DFT results

Formula, Case, Theory, Remark, Ground-state q_Bader(N) [e], "Bader charge on N in the core-hole state, including the charge of the hole [e]", Change in adsorbate Bader electron population from the ground state to the core-hole state (overestimates electron transfer), Spread of initial-state N 1s binding-energy shifts over like sites (maximum minus minimum) [eV]
hydroxyl-covered monoclinic HfO2(001) with a bridging OH density of 7.6 × 10¹⁴ cm⁻², "N atom (in C8H26N4Zr; bonded to 2 C and Zr; one of 2 alike) of reacted Zr(NMe2)4 (turned into C8H26N4Zr (with H2 from the slab, on O)), adsorbate coverage of 0.95 per nm²", r²SCAN on r²SCAN+rVV10 geometries, other products may be lower, -1.29, -1.21, 0.16, 0.10